Within LDA, tetragonal NbCo₄Al₅ (P4/mmm, tetragonal) (remark: doubtful: it includes the strain energy of another functional's geometry) is found to have a formation energy of -0.6 eV per atom.
Within rev-vdW-DF2, monoclinic MnMoSe₃Te (Pm, monoclinic) is found to have a mean distance from the Mn site to its 6 nearest neighbours of 2.490 Å.
Within HSE06+D3(BJ), VOBr2 (Immm) (spins alternating (110) planes) is found to have a net magnetic moment of 0.0 μB per atom.
ferroelectric orthorhombic ZrO₂ (+3% biaxial strain in the (010) plane, other dimensions held) was studied in HSE06, where its mean distance to the nearest neighbour equals 2.063 Å, its shortest distance from O to its first shell of neighbours equals 2.042 Å and its longest distance from O to its first shell of neighbours equals 2.538 Å.
rhombohedral Cr₃NiSi₄ (R3, rhombohedral) was studied in PBEsol, where its formation energy equals -0.4 eV per atom.
La4CoPdN4 (Cmmm) was studied in SevenNet-0 (machine-learned potential), where its lowest optical phonon at the zone centre (negative if imaginary) equals 44.75 cm⁻¹.
YAlCO (P63mc) was studied in OFR2, where its calculated smallest direct gap equals 2.260 eV.
La3AsS3 (P21/m) (-1.6% uniaxial strain along [001]) was studied in r2SCAN, where its volume equals 29 Å³ per atom.
PdSi2 (C2/m) was studied in PBEsol, where its density of states within about 0.2 eV of the Fermi level equals 0.261 states/eV per atom.
Within PET-OMat-S (machine-learned potential), cubic AgPdSn (F4̄3m, cubic) is found to have a shear modulus (Hill average) of 6.32 GPa, a Young's modulus (Hill average) of 18.50 GPa, an elastic constant C11 of 92.17 GPa, an elastic constant C12 of 78.20 GPa, an elastic constant C44 of 5.92 GPa and a Poisson's ratio (Hill average) of 0.463.
hexagonal TiCr₂AlC₂ (P6₃/mmc, hexagonal) (at 5 GPa) was studied in HSE06, where its net magnetic moment equals 0.7 μB per atom.
monoclinic FeCo₄Si (C2/m, monoclinic) was studied in MACE-MPA-0 (machine-learned potential) (remark: without LO-TO splitting), where its highest zone-center phonon frequency equals 310 cm⁻¹.
Within vdW-DF-cx, orthorhombic La₄GeAsSe₂ (Cmmm, orthorhombic) (remark: doubtful: it includes the strain energy of another functional's geometry) is found to have an energy relative to the P2/m order of 4.512 meV/atom.
Within B1WC, rhombohedral CdHfO₃ (R3̄, rhombohedral) is found to have a calculated band gap of 4.3 eV.
Within r2SCAN, Cr2TaNbC4 (Imma) (Imma order with 46% unlike pairs) is found to have a density of 8.644 g/cm³, a mean distance to the nearest neighbour of 2.152 Å, a lattice constant a of 6.139 Å, a lattice constant b of 6.139 Å and a lattice constant c of 8.683 Å.
Within HSE06, YB (Cmcm) is found to have a volume of 18 Å³ per atom.